We ran r2SCAN ΔSCF on r2SCAN+rVV10 geometries on a C atom (bonded to 2 H and 2 C; one of 2 alike) of intact adsorbed BuNH2 on Ru(0001), with a quarter layer of O in hcp hollows (2×2) (coverage 0.99 per nm²) (remark: not checked against measurements; the hole is probably overscreened in this small cell) and found that its core-level C 1s binding-energy shift (relative to C bonded to 2 H and 2 C in gaseous BuNH2, 1.52 and 1.52 Å from its heavy neighbours, after adding the adsorbate-free surface's work function) is -0.51 eV and its final-state (screening) part of the C 1s shift (relative to C bonded to 2 H and 2 C in gaseous BuNH2, 1.52 and 1.52 Å from its heavy neighbours, after adding the adsorbate-free surface's work function) is -1.48 eV.

We ran r2SCAN ΔSCF on r2SCAN+rVV10 geometries on a C atom (bonded to 3 H and N; one of 2 alike) of intact adsorbed HNMe2 on Mo(110) with one threefold-site O atom per two top-layer Mo atoms (2×1 periodicity) (surface concentration Γ = 0.89 nm⁻²) (remark: not checked against measurements) and found that its core-level C 1s binding-energy shift (relative to C bonded to 3 H and N in gaseous HNMe2, after adding the adsorbate-free surface's work function) is -0.57 eV, its initial-state part of the C 1s shift (relative to C bonded to 3 H and N in gaseous HNMe2, after adding the adsorbate-free surface's work function) is 1.65 eV and its final-state (screening) part of the C 1s shift (relative to C bonded to 3 H and N in gaseous HNMe2, after adding the adsorbate-free surface's work function) is -2.22 eV.

We ran HSE06 ΔSCF on r2SCAN+rVV10 geometries on a C atom (bonded to H, N and C; one of 2 alike) of intact adsorbed pyridine on amorphous InGaZnO4 with 6.9 OH per nm² (coverage 0.86 per nm²) (remark: not checked against measurements; one small patch, and a learned potential made the glass; the surface is metastable, as it has a lower form; a bond of the surface opens) and found that its core-level C 1s binding-energy shift (relative to C bonded to H, N and C in gaseous pyridine) is -0.29 eV.

When a C atom (in a molecule with no bond to the surface; bonded to H and 2 C; one of 5 alike) of intact adsorbed aniline on α-cristobalite SiO2(101) with 4.9 single silanols per nm² (coverage 0.61 per nm²) is calculated with HSE06 ΔSCF on r2SCAN+rVV10 geometries (remark: not checked against measurements), the core-level C 1s binding-energy shift (relative to C bonded to H and 2 C in gaseous aniline, 1.39 and 1.39 Å from its heavy neighbours) is 0.14 eV.